Simulation summary

r²SCAN+rVV10 gives S_Te in free-standing monolayer 2H-MoTe2 a charge state with the lowest formation energy at midgap E_F of 0.00 e.

scalar-relativistic r²SCAN predicts that an isolated pair of neutral H and K atoms (lowest electronic state found, the interaction energy over the bare nuclei's repulsion) (remark: not checked against measurements) has a screening function at an interatomic distance of 1.2 Å of 0.0165, a screening function at an interatomic distance of 1.3 Å of 0.0107, a screening function at an interatomic distance of 1.4 Å of 0.00563, a screening function at an interatomic distance of 1.5 Å of 0.00119, a screening function at an interatomic distance of 1.6 Å of -0.00263 and a screening function at an interatomic distance of 1.8 Å of -0.00851.

PW6B95-D3(BJ)//ωB97X-D3(BJ) gives the gas-phase protolysis Ir(CH2CHCH2)(CO)3 + N2H4 → Ir(NH2NH)(CO)3 + CH3CHCH2 (remark: the same calculation in ωB97M-V missed its lab check on transition metals' reaction enthalpies) a ΔH of reaction at 298 K of 17.3 kJ/mol.

DFT-HSE06 gives a Si dangling bond (backed by three Si) near the interface of Hf0.5Zr0.5O2/SiO2 on Si(001) (0.6 Å into the Si from interface 1, the upper (001) face of Si against SiO2) (remark: one site in one model; shallow levels aren't counted) a most stable defect charge state with the Fermi energy at the top of the silicon valence band of 0.00 e and an equilibrium charge state at E_F = E_C in Si of -1 e.

ωB97M-V//r²SCAN+rVV10 gives Cl2 adsorbed on α-cristobalite SiO2(101) with 2.4 OSiMe3 and 2.4 OH per nm² (coverage 0.61 per nm², intact) (remark: not checked against measurements; distant slab atoms move, so it may depend on the cell's size; one of several forms of this termination; at best metastable, as a reacted form is lower in r2SCAN+rVV10) an E_slab+ads − E_slab − E_ads,free of -0.37 eV.

HSE06 (relaxed in HSE06) predicts that F interstitial defect in a low-density amorphous InGaZnO4 network (5.53 g cm⁻³) (fluoride site in the -1 state, F–cation distances 2.01 Å (Ga) and 2.26 Å (In), E_F at the CB edge, ref. ½F2) (remark: a learned potential made the glass; not checked against measurements; one site in one model) has a ΔE_f (charge -1) of -3.34 eV.

transition-state theory on HSE06-D3(BJ)//r²SCAN+rVV10 predicts that HfCl4 adsorbed on a full inhibitor layer of bis(dimethylamino)dimethylsilane (bound by SiMe2(NMe2)2 + 2 H* → SiC4H13N* + C2H7N; 2.0 per nm²) on amorphous WO3 with 4.1 OH per nm² (a model of tungsten's native oxide) (1.46 nm² cell) (remark: not checked against measurements; one patch of a glass that a learned potential made; other bonds change too; with estimated vibrations) has an Arrhenius desorption activation energy of the intact molecule at 250 °C of 1.40 eV, a log10 k_des (k_des in s⁻¹) for desorption of the intact molecule at 150 °C of 1.1, a log10 k_des (k_des in s⁻¹) for desorption of the intact molecule at 250 °C of 4.3 and a log10 k_des (k_des in s⁻¹) for desorption of the intact molecule at 350 °C of 6.5.

scalar-relativistic r²SCAN gives a free pair of neutral copper and tin atoms (energetically lowest electronic state obtained) a HOMO energy at 0.3 Å of -2.09 eV, a HOMO energy at 0.35 Å of -3.50 eV, a HOMO energy at 0.4 Å of -4.21 eV, a HOMO energy at 0.45 Å of -7.16 eV, a HOMO energy at 0.5 Å of -5.76 eV and a HOMO energy at 0.6 Å of -5.16 eV.

PBEsol on r²SCAN geometries gives one impact of a neutral 15 eV Ar atom on pristine monoclinic HfO2(-111) (incident along the normal, on a line that passes 0.80 Å from O 1.2 Å below the top and 1.59 Å from Hf 1.2 Å below the top, slab at 0 K, at the moment of the greatest force on the projectile) (remark: not checked against measurements; one trajectory, not a mean) a potential energy U, with U = 0 for the slab at rest and the projectile infinitely far away of 8.28 eV.

ωB97X-D3(BJ) predicts that gaseous HfPh(OMe)3 (name: trimethoxo(phenyl)hafnium) has a vibrational zero-point energy of 5.853 eV.

r²SCAN with HSE06 band edges gives B_{O} in rhombohedral barium metatitanate (best-case growth conditions for incorporation, μ_B = -0.75 eV and μ_O = -4.62 eV with the elemental standard states as zero) (remark: a lower state may be missing; not checked against measurements) a formation energy at the VBM for charge state +1 of 1.09 eV.

PBEsol on r²SCAN+rVV10 geometries predicts that the anatase polymorph of TiO2 with 1 O-site vacancy and substitution of 2 Ti by Nd per 12 formula units (lowest-energy configuration found, zero stress, space group P1, axes of the ideal anatase cell with a ≤ b) (remark: not checked against measurements; the anatase cell is partly reconstructed) has a mean Ti Born charge Z* parallel to a of 5.31 e, a mean Ti BEC along b of 5.54 e, an average Born effective charge of Ti along the c axis of 4.96 e, a mean Nd Born charge Z* parallel to a of 4.58 e, a mean Nd BEC along b of 4.41 e and an average Born effective charge of Nd along the c axis of 4.38 e.

B2GP-PLYP-D3(BJ)//ωB97X-D3(BJ) predicts that the gas-phase ion-pair formation e⁻ + i-C3F7I → CF3CFI⁻ + CF3⁺ + e⁻ (parent molecule: heptafluoro-2-iodopropane) (remark: not checked against measurements) has a 0 K thermochemical threshold energy of 10.52 eV.

DFT-r2SCAN predicts that Al on Si's site next to interstitial C in diamond cubic Si [Fd-3m] (charge -1, Cs symmetry, local vibrational mode: the 2nd highest of 3) has a ¹²C→¹³C isotope shift of the harmonic frequency for the defect's C atom of -21.8 1/cm and a harmonic frequency shift on substituting ³⁰Si for ²⁸Si at a neighboring site 1.75 Å from the defect C atom of -5.4 1/cm.

r²SCAN+rVV10 gives AlMe3 adsorbed on GaN(0001), with three Cl for every four top Ga atoms (undissociated, 0.95 molecules/nm²) (remark: the slab has an unscreened polarization field; at best metastable, as a reacted form is lower in r2SCAN+rVV10; a bond of the surface opens) an adsorption-induced deformation energy of the surface of 1.97 eV, a deformation energy of the adsorbate of 2.46 eV, an adsorbate-surface interaction energy relative to the deformed fragments of -5.37 eV and a nonlocal dispersion component of E_ads of -0.39 eV.

HSE06 ΔSCF predicts that an O atom (bonded to 4 Al at 1.85 to 1.97 Å; 2.2 Å from the defect's centre; 2.6 Å into the amorphous Al2O3 from the interface at the Ga face (0001) of Al0.25Ga0.75N) at an O vacancy (charge 0; 0.8 Å into the amorphous Al2O3 from the interface at the Ga face (0001) of Al0.25Ga0.75N) in a stack of (0001) Al0.25Ga0.75N capped with Al2O3 (remark: atoms' shifts narrowly missed their lab check; one small model of the interface; the glass has partly ordered) has an O 1s BE shift (reference: mean peak position inside the amorphous Al2O3, defect absent) of 0.95 eV.